Q: What does r2SCAN give for W6B [Amm2]?
A: The formation enthalpy is 0.03 eV/atom.

Task: estimate the r2SCAN result for CuNiF8 [#15].
Answer: net spin moment 0.00 Bohr magnetons per atom

Q: What does HSE06 give for Al11As7Te6 [#216]?
A: The formation enthalpy is -0.57 eV/atom.

Task: estimate the r2SCAN result for the (10-14) face of KTiS2 [#166].
Answer: surface energy γ 0.18 J m-2

Q: What does r2SCAN+rVV10 give for BaIn2Ge2As2 [#63]?
A: The formation enthalpy is -0.35 eV/atom.

Task: estimate the DD-RSH-CAM with spin-orbit coupling result for K4PbO4 [#2].
Answer: calculated electronic band gap 5.28 eV

Task: estimate the r2SCAN result for the (0 1 0) face of AgCu2AsS4 [#31].
Answer: surface energy γ 0.22 J m-2

Q: What does r2SCAN give for Rb2K4CdP2Te [#166]?
A: The formation enthalpy is -0.69 eV/atom.